Relaxed structures from a DFT study of randomly placed W atoms on Ir sites in Ir (Fm-3m); 12.0 per 100 lattice sites

They can include metastable forms, forms that only their symmetry keeps from distorting, and reference structures, such as a clean host or a free molecule. Many lattices were held, and may come from another functional. Learned potentials proposed many of the starting structures, and made any amorphous part.

A periodic cell (183 Ir and 25 W atoms), relaxed in PBEsol with the lattice free:
208
Lattice="3.8474 -9.6172 9.6134 3.8502 -7.6949 -11.5379 13.4573 5.7651 -0.0019" pbc="T T T"
Ir 15.353 -1.96 -9.682
Ir 5.775 -7.694 -9.617
W 7.725 -5.829 -9.619
Ir 11.549 -5.739 -9.616
Ir 17.264 -3.858 -9.611
Ir 9.675 -3.839 -9.634
Ir 13.422 -3.836 -9.623
W 5.781 -9.606 -7.747
Ir 9.599 -9.62 -7.674
Ir 3.854 -7.701 -7.685
Ir 7.666 -7.715 -7.676
Ir 11.534 -7.721 -7.7
Ir 5.79 -5.765 -7.705
Ir 9.639 -5.757 -7.716
Ir 17.336 -5.772 -7.684
Ir 13.459 -5.747 -7.691
Ir 7.676 -3.871 -7.702
W 11.534 -3.899 -7.656
Ir 15.404 -3.862 -7.659
Ir 13.437 -1.94 -7.716
Ir 15.378 0.044 -7.695
Ir 9.617 -11.546 -5.766
Ir 7.63 -9.634 -5.769
Ir 11.53 -9.605 -5.79
Ir 9.63 -7.694 -5.786
Ir 13.447 -7.686 -5.767
Ir 17.295 -7.662 -5.761
Ir 3.847 -5.774 -5.763
Ir 7.684 -5.776 -5.788
Ir 11.536 -5.774 -5.784
Ir 15.369 -5.797 -5.784
Ir 5.766 -3.872 -5.776
Ir 9.656 -3.855 -5.8
Ir 13.503 -3.863 -5.803
Ir 17.333 -3.857 -5.795
Ir 7.694 -1.916 -5.753
Ir 11.539 -1.947 -5.777
Ir 15.385 -1.897 -5.786
Ir 13.488 0.007 -5.799
W 5.783 -11.58 -5.742
W 5.765 -7.711 -5.738
Ir 15.389 -11.563 -3.862
Ir 11.533 -11.522 -3.87
Ir 5.758 -9.615 -3.862
Ir 13.474 -9.625 -3.855
Ir 3.857 -7.681 -3.853
Ir 7.709 -7.692 -3.874
Ir 15.389 -7.676 -3.857
Ir 19.22 -7.7 -3.86
W 5.775 -5.781 -3.868
Ir 9.617 -5.765 -3.851
Ir 17.307 -5.783 -3.851
Ir 3.88 -3.846 -3.868
Ir 13.466 -1.939 -3.884
Ir 7.714 -0.023 -3.87
Ir 11.539 -0.015 -3.852
Ir 15.376 -0.001 -3.862
Ir 13.487 1.895 -3.858
Ir 9.621 -13.463 -3.842
Ir 7.689 -11.537 -3.838
Ir 9.62 -9.614 -3.844
Ir 17.306 -9.624 -3.841
Ir 11.539 -7.71 -3.819
Ir 13.466 -5.774 -3.836
Ir 15.385 -3.868 -3.813
Ir 7.675 -3.841 -3.808
Ir 11.533 -3.838 -3.842
Ir 5.771 -1.926 -3.841
Ir 9.633 -1.92 -3.824
W 15.375 -13.523 -1.965
W 9.645 -3.916 -1.961
W 9.651 0.038 -1.97
Ir 9.627 -15.35 -1.883
Ir 7.686 -13.461 -1.918
Ir 11.516 -13.491 -1.873
Ir 17.271 -11.559 -1.929
Ir 5.788 -11.52 -1.902
Ir 9.662 -11.527 -1.917
Ir 13.48 -11.536 -1.891
Ir 21.131 -11.536 -1.91
W 7.697 -9.607 -1.926
Ir 11.521 -9.618 -1.912
Ir 15.381 -9.598 -1.898
W 19.249 -9.636 -1.905
Ir 5.767 -7.688 -1.92
Ir 9.625 -7.733 -1.912
Ir 13.487 -7.711 -1.926
Ir 17.3 -7.695 -1.92
Ir 3.848 -5.759 -1.941
Ir 7.677 -5.755 -1.925
Ir 11.539 -5.755 -1.928
W 15.357 -5.76 -1.921
Ir 1.917 -3.852 -1.914
W 5.762 -3.861 -1.901
Ir 13.48 -3.874 -1.928
Ir 17.292 -3.857 -1.925
Ir 3.846 -1.968 -1.941
Ir 15.366 -1.961 -1.889
W 7.643 -1.871 -1.944
Ir 11.478 -1.906 -1.924
Ir 5.756 0.003 -1.909
Ir 13.497 0.007 -1.913
Ir 11.525 1.918 -1.915
Ir 13.468 3.858 -1.913
Ir 7.748 -3.815 -0.057
Ir 7.689 -15.381 0.003
W 9.61 -13.402 -0.009
Ir 7.71 -11.557 -0.016
Ir 11.543 -11.548 0.004
W 15.394 -11.448 -0.009
Ir 5.755 -9.599 -0.015
Ir 9.583 -9.616 -0.01
Ir 13.477 -9.611 0.004
Ir 17.333 -9.62 -0.024
W 3.852 -7.682 0.014
Ir 7.69 -7.694 -0.016
Ir 11.529 -7.676 0.011
Ir 15.365 -7.672 -0.025
Ir 19.248 -7.688 -0.024
Ir 5.752 -5.779 -0.006
Ir 9.622 -5.764 0.001
Ir 13.469 -5.783 -0.02
Ir 17.302 -5.788 -0.005
Ir 15.381 -3.854 0.016
Ir 3.854 -3.842 -0.001
Ir 11.519 -3.838 -0.012
Ir 5.794 -1.964 -0.024
Ir 1.951 -1.933 -0.011
Ir 13.452 -1.934 0.001
Ir 7.705 -0.086 -0.02
Ir 15.387 -0.056 -0.007
Ir 3.84 0 0.018
Ir 11.531 -0.034 -0.015
Ir 5.752 1.941 -0.005
Ir 9.619 1.929 0.021
Ir 13.451 1.958 0.01
W 11.549 3.828 -0.014
W 9.648 -1.934 0.096
Ir 7.696 -13.48 1.944
Ir 9.626 -11.555 1.897
Ir 13.479 -11.564 1.915
Ir 7.71 -9.617 1.91
Ir 11.561 -9.621 1.945
Ir 15.38 -9.644 1.947
Ir 5.739 -7.711 1.906
Ir 9.614 -7.711 1.936
Ir 13.479 -7.72 1.922
Ir 17.322 -7.694 1.917
Ir 3.844 -5.76 1.898
Ir 7.68 -5.771 1.927
Ir 11.513 -5.766 1.943
Ir 15.4 -5.785 1.914
Ir 13.455 -3.862 1.918
Ir 1.903 -3.835 1.95
Ir 5.76 -3.846 1.926
Ir 9.615 -3.836 1.909
Ir 17.304 -3.842 1.906
Ir 7.706 -1.941 1.908
Ir 11.555 -1.911 1.902
Ir 15.391 -1.93 1.918
Ir 5.757 0.016 1.924
Ir 9.613 -0.007 1.911
Ir 13.476 0.013 1.917
Ir 11.521 1.918 1.909
Ir 5.788 -11.526 1.956
Ir 3.831 -1.936 1.951
Ir 7.674 -11.551 3.828
Ir 5.757 -9.621 3.843
Ir 9.615 -9.574 3.848
W 13.471 -9.613 3.82
Ir 11.544 -7.663 3.844
W 19.189 -7.684 3.826
Ir 5.78 -5.787 3.836
Ir 7.682 -3.858 3.83
Ir 9.609 -1.932 3.844
Ir 3.854 -7.698 3.861
Ir 7.706 -7.698 3.862
Ir 15.364 -7.695 3.864
Ir 9.619 -5.789 3.894
Ir 17.321 -5.784 3.86
Ir 13.457 -5.74 3.851
Ir 11.546 -3.867 3.869
Ir 3.814 -3.819 3.88
Ir 15.367 -3.829 3.861
Ir 13.462 -1.934 3.898
Ir 11.547 -0.06 3.86
Ir 15.378 -0.002 3.856
Ir 15.408 -5.757 5.737
Ir 11.52 -1.969 5.742
Ir 5.76 -11.537 5.76
Ir 7.702 -9.613 5.777
Ir 5.783 -7.733 5.761
W 9.57 -7.716 5.765
Ir 13.446 -7.737 5.757
Ir 3.86 -5.75 5.759
Ir 7.7 -5.768 5.763
W 11.523 -5.786 5.775
Ir 9.616 -3.862 5.765
W 13.492 -3.836 5.779
W 17.304 -3.849 5.763
Ir 15.386 -1.948 5.765
Ir 5.743 -9.599 7.697
Ir 3.838 -7.689 7.682
Ir 7.678 -7.674 7.687
Ir 11.55 -7.691 7.675
Ir 9.627 -5.762 7.671
Ir 13.46 -5.769 7.713
Ir 15.4 -3.857 7.676

A periodic cell (183 Ir and 25 W atoms), relaxed in PBEsol with the lattice free:
208
Lattice="3.8464 -7.6911 -11.5331 -11.5436 3.849 -7.6926 7.6919 11.5373 -3.8452" pbc="T T T"
Ir -0.026 5.829 -21.194
Ir -1.932 3.854 -21.148
Ir -3.851 3.85 -19.263
Ir -5.779 -1.944 -19.229
Ir -3.847 0.03 -19.224
Ir -1.933 1.929 -19.225
Ir 0 3.828 -19.213
Ir -1.904 5.761 -19.236
Ir 1.929 5.784 -19.219
Ir -0.021 7.697 -19.222
Ir -3.895 -1.919 -17.352
W -0.062 1.931 -17.359
Ir -5.771 -3.847 -17.336
Ir -7.708 -1.97 -17.303
Ir -5.762 0.011 -17.313
Ir -1.917 0.007 -17.296
Ir -3.841 1.927 -17.28
Ir 3.821 1.932 -17.301
Ir -1.907 3.829 -17.279
Ir 1.884 3.807 -17.287
Ir 5.748 3.904 -17.3
Ir -3.868 5.794 -17.3
Ir -0.002 5.764 -17.307
W 3.832 5.767 -17.288
Ir -1.941 7.691 -17.318
Ir 1.946 7.683 -17.297
Ir -0.027 9.629 -17.301
Ir -1.94 -5.75 -15.39
Ir -5.771 -1.931 -15.38
Ir -1.925 -1.92 -15.371
Ir 1.899 -1.925 -15.371
Ir -7.668 -0.001 -15.395
Ir -3.842 -0.016 -15.362
Ir 0.031 0.028 -15.424
Ir 3.835 0.026 -15.382
Ir -5.784 1.941 -15.372
Ir -1.916 1.93 -15.399
Ir 5.768 1.908 -15.4
Ir 3.847 3.846 -15.392
Ir 7.699 3.846 -15.376
Ir -3.849 3.851 -15.376
Ir -5.772 5.746 -15.372
Ir -1.926 5.761 -15.382
Ir 1.91 5.787 -15.419
Ir 5.781 5.789 -15.384
Ir -3.851 7.723 -15.379
Ir 0.017 7.68 -15.375
Ir 3.842 7.701 -15.396
Ir -1.928 9.623 -15.373
Ir 1.925 9.598 -15.367
Ir -3.832 -3.845 -15.35
Ir -0.01 -3.834 -15.34
W 1.968 1.936 -15.322
W -0.045 3.917 -15.333
Ir -1.918 -3.851 -13.466
Ir 1.914 -3.822 -13.46
Ir -3.854 -1.925 -13.475
W 3.85 -1.93 -13.458
Ir -5.782 0.007 -13.468
Ir -1.917 0.002 -13.454
Ir 1.911 -0.012 -13.455
Ir -7.716 1.935 -13.485
Ir -3.886 1.938 -13.46
Ir 0.018 1.924 -13.53
Ir 7.707 1.936 -13.469
Ir -5.782 3.848 -13.463
Ir -1.944 3.817 -13.459
Ir 1.919 3.825 -13.486
Ir -3.863 5.799 -13.494
Ir -0.009 5.783 -13.455
Ir 3.864 5.775 -13.48
Ir -5.781 7.701 -13.465
Ir -1.934 7.685 -13.472
Ir -0.014 9.589 -13.472
Ir -3.849 9.655 -13.464
Ir -1.943 11.561 -13.456
Ir -0.005 -5.791 -13.438
W 0.002 -1.911 -13.436
Ir 5.733 -0.031 -13.42
Ir 3.842 1.927 -13.423
Ir 5.78 3.848 -13.445
W 9.58 3.85 -13.414
Ir 7.697 5.771 -13.401
W 1.925 7.687 -13.448
Ir 5.772 7.706 -13.436
Ir 3.806 9.578 -13.436
Ir 3.85 -3.838 -11.578
Ir -1.934 -1.91 -11.558
Ir -0.005 0.039 -11.553
W 1.947 1.92 -11.577
Ir 7.694 3.827 -11.55
Ir -7.686 3.875 -11.553
Ir 3.801 7.686 -11.552
Ir 1.894 9.605 -11.56
Ir 1.934 -5.785 -11.505
Ir -0.022 -3.809 -11.548
Ir 1.923 -1.948 -11.549
Ir 5.773 -1.936 -11.529
Ir -7.679 -0.028 -11.515
Ir -3.846 0.003 -11.529
Ir 3.835 -0.01 -11.531
Ir -9.62 1.917 -11.529
Ir -5.763 1.914 -11.529
Ir -1.951 1.921 -11.503
Ir 5.79 1.911 -11.514
Ir -3.853 3.838 -11.509
Ir 0.013 3.819 -11.528
Ir 3.861 3.867 -11.537
W 5.746 5.737 -11.549
Ir -5.77 5.774 -11.54
Ir -1.937 5.772 -11.532
Ir 1.918 5.792 -11.491
Ir 9.623 5.78 -11.542
Ir -3.847 7.68 -11.524
Ir 0.016 7.698 -11.488
W 7.701 7.728 -11.528
Ir -5.756 9.642 -11.543
Ir -1.927 9.63 -11.528
Ir -3.88 11.539 -11.541
Ir 0.032 11.514 -11.525
Ir -1.914 13.461 -11.516
W -0.037 5.754 -9.661
Ir 1.918 -3.841 -9.611
Ir -0.002 -1.946 -9.58
Ir 3.878 -1.924 -9.583
Ir -5.754 0.035 -9.632
Ir -1.917 0.018 -9.608
Ir 1.925 0.014 -9.625
Ir 5.762 -0.001 -9.6
Ir -7.712 1.939 -9.624
W -3.856 1.9 -9.621
W -0.03 1.889 -9.616
Ir 3.846 1.924 -9.599
Ir -9.605 3.848 -9.601
Ir -5.775 3.849 -9.613
Ir -1.881 3.838 -9.634
Ir 1.875 3.809 -9.589
Ir 5.76 3.839 -9.623
Ir -7.691 5.761 -9.609
Ir -3.872 5.798 -9.635
Ir 3.873 5.79 -9.602
Ir 7.68 5.783 -9.634
Ir -5.793 7.674 -9.609
Ir -1.945 7.682 -9.604
W 1.964 7.722 -9.631
Ir 5.796 7.692 -9.6
Ir 9.597 7.702 -9.606
Ir -3.862 9.637 -9.617
Ir 0.012 9.588 -9.63
Ir 3.845 9.591 -9.606
Ir -1.904 11.556 -9.599
Ir 1.92 11.573 -9.59
Ir -0.023 13.472 -9.606
Ir 1.943 -1.95 -7.708
Ir -1.916 -1.913 -7.683
Ir -3.864 0.02 -7.675
Ir -0.006 0.016 -7.716
W 3.872 0 -7.687
Ir -5.759 1.916 -7.694
Ir -1.95 1.942 -7.743
Ir 1.898 1.923 -7.694
W -11.506 3.85 -7.717
W -7.69 3.848 -7.687
Ir -3.855 3.825 -7.701
Ir 3.829 3.841 -7.704
Ir -5.771 5.755 -7.668
Ir -1.913 5.754 -7.694
Ir 1.886 5.78 -7.713
Ir 5.778 5.804 -7.669
Ir -3.835 7.723 -7.654
Ir 0.015 7.695 -7.721
Ir 3.873 7.713 -7.671
W 7.747 7.661 -7.74
Ir -1.932 9.601 -7.66
Ir 1.93 9.607 -7.71
W 5.723 9.676 -7.713
Ir -0.004 11.526 -7.664
Ir 3.832 11.548 -7.704
W -0.013 3.856 -7.614
Ir -1.901 0.02 -5.762
Ir 1.926 0.003 -5.763
W -3.85 1.919 -5.782
Ir 0.02 1.919 -5.755
Ir 3.864 1.922 -5.755
Ir -5.788 3.832 -5.776
Ir -1.952 3.84 -5.771
Ir 1.932 3.798 -5.757
Ir -3.866 5.798 -5.764
Ir 0.033 5.786 -5.789
Ir 3.875 5.76 -5.793
W -1.893 7.623 -5.796
Ir 1.93 7.699 -5.769
Ir 3.895 9.589 -5.76
Ir 7.668 9.575 -5.797
Ir 5.778 11.54 -5.775
Ir 0.014 -1.953 -5.714
W 5.742 7.659 -5.709
Ir -1.938 1.934 -3.853
W 1.933 1.934 -3.863
Ir 0.004 3.868 -3.86
Ir 3.83 7.686 -3.862
Ir -0.019 0.01 -3.818
Ir 3.848 3.855 -3.824
Ir 1.921 5.767 -3.842
Ir 5.779 9.649 -3.838
Ir 0.036 1.905 -1.912
Ir 1.917 3.84 -1.937
Ir 3.832 5.766 -1.943

A periodic cell (183 Ir and 25 W atoms), relaxed in PBEsol with the lattice free:
208
Lattice="-0.0027 11.5347 -7.6886 0.001 -7.691 -11.5345 -15.3961 0.003 -0.0007" pbc="T T T"
Ir -3.829 3.832 -19.196
Ir -11.577 3.865 -19.191
Ir -11.546 1.925 -17.33
Ir -7.666 1.881 -17.318
Ir -3.855 1.925 -17.328
Ir -1.891 3.845 -17.322
Ir -13.518 3.878 -17.31
Ir -9.632 3.851 -17.316
Ir -5.754 3.854 -17.303
W -0.008 1.863 -17.247
Ir -13.463 -1.896 -15.388
Ir -9.588 -1.903 -15.362
Ir -5.775 -1.904 -15.356
Ir -1.95 -1.894 -15.394
Ir -15.393 0.018 -15.371
Ir -11.541 -0.007 -15.385
Ir -7.701 0.018 -15.384
Ir -3.851 0 -15.379
Ir -13.482 1.938 -15.352
Ir -9.645 1.914 -15.369
Ir -5.768 1.92 -15.361
Ir -1.913 1.927 -15.381
Ir -11.548 3.836 -15.374
Ir -3.851 3.829 -15.376
Ir -0.002 3.851 -15.394
Ir -1.941 5.744 -15.359
Ir -13.472 5.772 -15.396
Ir -9.594 5.757 -15.388
Ir -7.703 3.824 -15.343
Ir -5.814 5.79 -15.342
Ir -13.47 -3.833 -13.458
Ir -5.782 -3.841 -13.45
Ir -1.914 -3.849 -13.457
Ir -7.702 -1.958 -13.457
W -11.562 -1.892 -13.485
Ir -9.621 0.001 -13.454
W -7.691 1.935 -13.475
Ir -3.829 1.901 -13.456
Ir -13.464 3.841 -13.456
Ir -5.793 3.827 -13.459
Ir -1.935 3.836 -13.459
W -7.653 5.741 -13.45
Ir -3.817 5.759 -13.462
Ir -9.609 7.68 -13.461
Ir -9.624 -3.852 -13.431
Ir -3.822 -1.926 -13.438
Ir -0.012 -1.94 -13.43
Ir -13.482 -0.016 -13.447
Ir -5.77 0.011 -13.441
Ir -1.929 -0.015 -13.448
Ir -11.558 1.9 -13.438
Ir -0.021 1.944 -13.448
Ir -9.613 3.888 -13.436
Ir -11.575 5.771 -13.43
Ir -0.015 5.772 -13.435
W -13.492 -5.775 -11.567
Ir -3.805 -3.852 -11.565
Ir -0.024 -0.022 -11.55
Ir -7.682 3.864 -11.553
Ir -5.761 5.755 -11.586
Ir -15.393 7.679 -11.569
Ir -5.791 -5.767 -11.529
Ir -9.631 -5.725 -11.51
W -1.956 -5.713 -11.525
W -11.533 -3.843 -11.542
W -7.692 -3.826 -11.517
Ir -0.015 -3.845 -11.529
Ir -13.422 -1.901 -11.536
Ir -9.636 -1.917 -11.525
Ir -5.801 -1.92 -11.549
W -1.937 -1.904 -11.527
Ir -11.558 0.012 -11.537
Ir -3.826 0.007 -11.527
Ir -7.683 0.055 -11.547
Ir -13.475 1.909 -11.54
Ir -9.599 1.922 -11.538
Ir -5.802 1.929 -11.534
Ir -1.91 1.928 -11.541
Ir -3.876 3.826 -11.546
Ir -0.001 3.835 -11.532
Ir -11.53 3.851 -11.542
Ir -13.499 5.748 -11.537
W -9.659 5.772 -11.505
Ir -1.935 5.767 -11.536
Ir -11.523 7.679 -11.528
Ir -7.722 7.69 -11.547
Ir -3.849 7.66 -11.52
Ir -0.002 -5.767 -9.679
W -11.518 -5.792 -9.553
Ir -3.84 -5.762 -9.625
Ir -7.694 -5.731 -9.643
Ir -13.451 -3.875 -9.642
Ir -9.639 -3.83 -9.61
Ir -5.772 -3.845 -9.611
Ir -1.931 -3.849 -9.633
Ir -7.674 -1.956 -9.596
Ir -11.581 -1.944 -9.631
Ir -3.827 -1.934 -9.633
Ir -0.034 -1.916 -9.609
Ir -13.475 -0.003 -9.604
Ir -9.612 0.003 -9.601
Ir -5.781 0.029 -9.608
Ir -1.928 -0.013 -9.615
Ir -11.568 1.943 -9.571
W -7.733 1.914 -9.64
Ir -3.847 1.925 -9.586
Ir -0.007 1.927 -9.599
Ir -9.623 3.837 -9.63
Ir -5.779 3.823 -9.601
Ir -1.918 3.844 -9.613
Ir -13.48 3.861 -9.564
Ir -15.382 5.745 -9.588
Ir -11.574 5.778 -9.621
Ir -7.715 5.768 -9.589
Ir -3.815 5.771 -9.595
Ir -13.501 7.684 -9.612
Ir -9.614 7.688 -9.63
Ir -5.767 7.685 -9.624
Ir -1.925 7.687 -9.605
Ir -11.536 9.615 -9.634
Ir -7.716 9.631 -9.609
Ir -3.851 9.612 -9.602
Ir -0.002 9.627 -9.616
W -7.69 -3.819 -7.751
Ir -11.559 -3.853 -7.68
Ir -0.016 -3.861 -7.696
Ir -3.832 -3.84 -7.679
Ir -13.474 -1.922 -7.691
Ir -9.617 -1.93 -7.693
Ir -5.802 -1.928 -7.663
Ir -1.914 -1.919 -7.673
Ir -11.542 0.009 -7.692
Ir -3.87 -0.002 -7.726
Ir -0.003 -0.006 -7.69
Ir -7.689 0.051 -7.677
Ir -13.504 1.928 -7.706
Ir -9.586 1.915 -7.711
W -5.71 1.922 -7.674
Ir -1.922 1.953 -7.684
Ir -7.687 3.839 -7.714
Ir -3.861 3.847 -7.691
W -0.052 3.824 -7.702
Ir -11.554 3.863 -7.683
W -13.443 5.822 -7.687
Ir -9.648 5.774 -7.662
Ir -5.762 5.763 -7.683
Ir -1.89 5.761 -7.683
Ir -11.544 7.683 -7.688
Ir -7.69 7.671 -7.687
Ir -3.879 7.702 -7.696
Ir -0.003 7.672 -7.662
Ir -13.524 9.62 -7.654
W -5.762 9.599 -7.689
Ir -1.904 9.633 -7.675
Ir -7.673 11.491 -7.689
Ir -9.597 9.62 -7.649
Ir -13.46 -3.843 -5.776
Ir -5.834 -3.843 -5.765
Ir -1.943 -3.848 -5.774
W -7.678 -1.927 -5.772
Ir -3.831 -1.911 -5.778
Ir -0.005 -1.919 -5.776
Ir -5.765 -0.01 -5.774
Ir -1.92 0.011 -5.765
Ir -11.588 1.932 -5.75
Ir -3.85 1.938 -5.781
Ir -9.626 3.826 -5.763
Ir -5.764 3.82 -5.781
Ir -1.914 3.846 -5.751
Ir -13.491 3.855 -5.796
Ir -15.392 5.75 -5.819
Ir -11.534 5.76 -5.766
Ir -7.698 5.777 -5.779
Ir -3.871 5.756 -5.77
Ir -13.473 7.709 -5.76
W -9.63 7.709 -5.769
Ir -5.76 7.699 -5.773
Ir -1.92 7.707 -5.767
Ir -11.546 -1.894 -5.738
Ir -13.481 0.019 -5.725
Ir -9.595 -0.026 -5.738
Ir -15.394 1.921 -5.735
Ir -7.717 1.923 -5.741
Ir -13.523 -1.915 -3.87
Ir -1.906 -1.925 -3.867
Ir -11.519 0.021 -3.875
Ir -3.86 0.001 -3.857
Ir -5.789 1.925 -3.863
Ir -1.923 1.889 -3.859
Ir -15.386 3.866 -3.865
Ir -7.699 3.85 -3.867
W -9.695 -1.966 -3.814
Ir -5.771 -1.918 -3.849
W -0.03 -0.056 -3.838
W -7.619 -0.005 -3.827
W -9.661 1.949 -3.842
W -13.438 1.972 -3.848
Ir -11.545 3.834 -3.844
Ir -3.848 3.876 -3.833
Ir -9.614 0.028 -1.989
Ir -7.678 1.912 -1.96
Ir -13.472 0.006 -1.945
Ir -5.752 -0.005 -1.912
Ir -1.919 0.009 -1.907
Ir -11.561 1.914 -1.927
Ir -3.838 1.912 -1.925
Ir -0.002 1.913 -1.919
W -0.002 -0.033 -0.05
